GGA-PBE run on GeO6Si2 [C2, no. 5], under biaxial strain of +3.6% in the (010) plane finished: distance from Si to its farthest first-shell neighbor = 1.650 Å, perpendicular strain ε_⊥ along the (010) normal = -0.934 %